the •Ge≡Ge3 defect near the GeO2/Ge(110) interface (located in Ge, interface 2 at a distance of 0.7 Å) was studied in HSE (remark: one site in one model; this method failed its lab check on Si and SiC), where its ε_vert(0→-1) − EV(Ge) equals 0.57 eV, its E(q = -1, geometry of q = 0) − E(q = -1, relaxed geometry) equals 0.42 eV, its ε_vert(-1→0) − EV(Ge) equals -0.18 eV, its E(q = 0, geometry of q = -1) − E(q = 0, relaxed geometry) equals 0.33 eV and its ΔQ (0/-1) equals 4.8 amu^½ Å. H_i close to the Ge(001)–SiO2 boundary (depth 4.2 Å in Ge (interface 2), bonded to 2 Ge in charge state +1 and to 1 Ge in charge state -1) was studied in HSE (remark: one site in one model; its depth differs with its charge; this method missed its lab check; includes rebonding), where its ε_vert(+1→0) − EV(Ge) equals 0.64 eV, its E(q = 0, geometry of q = +1) − E(q = 0, relaxed geometry) equals 0.24 eV, its ε_vert(0→+1) − EV(Ge) equals 0.27 eV, its E(q = +1, geometry of q = 0) − E(q = +1, relaxed geometry) equals 0.13 eV and its ΔQ (+1/0) equals 9.0 amu^½ Å.